Relaxed structures from a DFT study of an ordered alloy with In on 1 of 16 Si sites in Si (Fd-3m); neutral Si15In cell of symmetry F-43m, in shear on (111) along [11-2]

They can include metastable forms, forms that only their symmetry keeps from distorting, and reference structures, such as a clean host or a free molecule. Many lattices were held, and may come from another functional.

The crystal with its guest (Si15In), relaxed in r2SCAN with the lattice free:
{"group": "R3m", "cell": {"a": 7.79, "c": 19.081}, "sites": [["In", "3a", 0, 0, 0], ["Si", "3a", 0, 0, 0.3753], ["Si", "3a", 0, 0, 0.5], ["Si", "3a", 0, 0, 0.8686], ["Si", "9b", 0.0006, 0.5003, 0.4999], ["Si", "9b", 0.0172, 0.5086, 0.3771], ["Si", "9b", 0.1669, 0.3338, 0.3335], ["Si", "9b", 0.1671, 0.3341, 0.2082]]}
